Computed values

Cmcm ScGe(001) on Cmcm Ta3N5(001) by r2SCAN+rVV10 (remark: this method failed a lab check: work of separation) -> W_sep 2.73 J/m^2
cubic LuPd(110)/cubic CaF₂(111) Schottky contact by r2SCAN+rVV10 with HSE06 band edges (remark: this method failed a lab check: a barrier's change between two metals on one substrate) -> electron Schottky barrier 2.18 eV, hole Schottky barrier 7.32 eV
cubic Au(111)/orthorhombic SrCO₃(100), lattice match 2 by r2SCAN+rVV10 (remark: this method failed a lab check: work of separation) -> W_sep 0.542 J/m^2
Hf-ended SrHfO₃(010)–Ag(001) interface by r2SCAN+rVV10 (remark: this method failed a lab check: a work of adhesion's change between two substrates) -> W_sep 1.00 J/m^2, work of adhesion (lesser of the work of separation and twice the metal surface energy) 1.00 J/m^2, Young contact angle θY 103 deg
Si0.46875Ge0.53125/Si0.625Ge0.375 on Ge(001) by HSE06 + spin-orbit coupling -> ΔEc (Si₀.₆₂₅Ge₀.₃₇₅ relative to Si₀.₄₆₈₇₅Ge₀.₅₃₁₂₅) -0.150 eV, ΔEv (Si₀.₄₆₈₇₅Ge₀.₅₃₁₂₅ relative to Si₀.₆₂₅Ge₀.₃₇₅) 0.0699 eV, calculated band gap Eg of Si₀.₄₆₈₇₅Ge₀.₅₃₁₂₅ 0.684 eV, calculated band gap Eg of Si₀.₆₂₅Ge₀.₃₇₅ 0.604 eV
tetragonal Hf₂Si(211)/rhombohedral TlBiTe₂(10-14) by r2SCAN+rVV10 (remark: this method failed a lab check: work of separation) -> W_sep 1.90 J/m^2
cubic NbN(100)/tetragonal AlInP₂(100) [zincblende (110)] by r2SCAN+rVV10 (remark: this method failed a lab check: work of separation) -> W_sep 1.06 J/m^2
vertical GeS/CdI₂ heterostructure of monolayers by HSE06 with r2SCAN's spin-orbit shift -> calculated band gap Eg of CdI₂ 3.12 eV, calculated band gap Eg of GeS 2.38 eV